Computed values

Calculations on a Si atom (in ClH2Si; bonded to 2 H and Cl, and to O of the surface) of reacted SiH2Cl2 (split into ClH2Si (on O) and Cl (on Al)) on hydroxylated α-Al2O3(1-102) surface with 4.1 terminal and 4.1 bridging OH groups per nm² (surface coverage 0.82 nm⁻²) with r2SCAN+rVV10 (remark: other products may be lower) yield a silicon–hydrogen bond length of 1.47 angstrom, a silicon–chlorine bond length of 2.07 angstrom, a Si–O bond length to the surface of 1.65 angstrom and a height relative to the topmost heavy atom of the surface before adsorption of 1.3 angstrom.

Calculations on a Si atom (in ClH2Si; bonded to 2 H and Cl, and to Au of the surface) of the adsorbed product of the step SiH2Cl2 → SiH2Cl* + Cl* on bare Au(111) (coverage 0.86 per nm²) with r2SCAN+rVV10 (remark: the real surface's full reconstruction is left out; the product may have lower forms) yield a silicon–hydrogen bond length of 1.48 angstrom, a silicon–chlorine bond length of 2.08 angstrom, a Si–Au bond length to the surface of 2.36 angstrom and a height relative to the topmost heavy atom of the surface before adsorption of 2.5 angstrom.

Calculations on a Si atom (in C2H7NSi; bonded to H and N, and to O and Ir of the surface) of reacted SiH3(NMe2) (split into C2H7NSi (on Ir and O), H (on Ir) and OH (with O from the slab, with no bond to the surface)) on Ir(111)-(2×2)-O (θ = 1/4, fcc sites) (surface coverage 0.98 nm⁻²) with r2SCAN+rVV10 (remark: other products may be lower) yield a silicon–hydrogen bond length of 1.48 angstrom, a silicon–nitrogen bond length of 1.84 angstrom, a Si–O bond length to the surface of 1.64 angstrom, a Si–Ir bond length to the surface of 2.32 angstrom and a height relative to the topmost heavy atom of the surface before adsorption of 1.1 angstrom.